Simulation summary

Task: estimate the r2SCAN+rVV10 result for the band of the Hf-O stretch of OH bonded to Hf (mixed with the motion of the slab's own bonds; the highest in wavenumber of 3 such; one mode per cell) at the reacting site before the step Hf-O-H* + SiCl4 → Hf-O-SiCl3* + HCl (earlier: HfCl4 binds at O-H and loses Cl as HCl, then H2O replaces the grafted group's Cl with OH, releasing HCl (three times)) on α-cristobalite SiO2(101) surface with 4.9 single silanol groups per nm² (simulation cell of 1.6 nm²) (remark: less sure, as it couples to atoms that were held).
Answer: assigned motion's contribution to the vibrational band 75 %